r2SCAN molecular dynamics run on HCl-modified monoclinic HfO2(-111) (3.1 HCl/nm², starting from the bare surface), recoil ejection of HfCl from the surface, simulated at 0 K in a 1.31 nm² cell, one trajectory: HfCl (5 Hf-O bonds to the surface, Hf 2.47 Å below the highest atom) kicked as a whole along the outward normal with 25.35 eV, the departing fragment being the kicked atoms plus any ligands held on them, less any that have broken away finished: rise of the leaving fragment at t = 277.3 fs = 6.51 Å, rise of the leaving fragment at t = 317.8 fs = 7.01 Å
r2SCAN molecular dynamics run on reconstructed NH2- and NH-terminated amorphous Si3N4 surface with 0.9 HF/nm² added, recoil ejection of SiF from the surface, simulated at 0 K in a 1.16 nm² cell, one trajectory: SiF (3 Si-N bonds to the surface, Si 2.60 Å below the highest atom) kicked as a whole along the outward normal with 17.08 eV, the departing fragment being the kicked atoms plus any ligands held on them, less any that have broken away (remark: a learned potential made the glass) finished: rise of the leaving fragment at t = 88.47 fs = 3.51 Å, rise of the leaving fragment at t = 113.37 fs = 4.01 Å, rise of the leaving fragment at t = 144.12 fs = 4.51 Å, rise of the leaving fragment at t = 182.4 fs = 5.01 Å
r2SCAN molecular dynamics run on Br-modified Al(111) (4.8 Br nm⁻² added to the bare surface), recoil ejection of Br from the surface, kick along the outward normal to the Br atom, which has 1 Br-Al bond to the surface and is outermost, 0.83 nm² cell at 0 K, one trajectory after a recoil of 3.912 eV, the departing fragment being the kicked atoms with any ligands that hung on them, less any that have broken away finished: rise of the leaving fragment at t = 16.99 fs = 0.52 Å, rise of the leaving fragment at t = 36.05 fs = 1.05 Å, rise of the leaving fragment at t = 57.65 fs = 1.56 Å, rise of the leaving fragment at t = 81.03 fs = 2.02 Å, rise of the leaving fragment at t = 108.3 fs = 2.50 Å, rise of the leaving fragment at t = 143.36 fs = 3.01 Å
r2SCAN molecular dynamics run on Cl-terminated Ge(100)-(2×1) (one Cl per dimer atom), recoil ejection of GeCl from the surface, kick 25° from the outward normal at a random open azimuth to the group GeCl as a whole, which has 3 Ge-Ge bonds to the surface and whose Ge lies 2.03 Å below the highest atom, 1.28 nm² cell at 0 K, one trajectory after a recoil of 6.356 eV, the departing fragment being the kicked atoms with any ligands that hung on them, less any that have broken away finished: rise of the leaving fragment at t = 198.44 fs = 3.53 Å, rise of the leaving fragment at t = 242.41 fs = 4.01 Å, rise of the leaving fragment at t = 304.89 fs = 4.51 Å, rise of the leaving fragment at t = 354.01 fs = 5.02 Å